Computed values

[one-shot HSE06 on r²SCAN+rVV10 orbitals and geometries] a free-standing (110) film of 8 cation layers cut from monoclinic (P21/c) HfO2, with 3 × (O replaced by NH) on each face per 38 Å² cell (remark: not checked against measurements; sensitive to the arrangement of H; the k-mesh can miss a band edge): electron affinity from the bulk CBM, averaged over both surfaces = 0.37 eV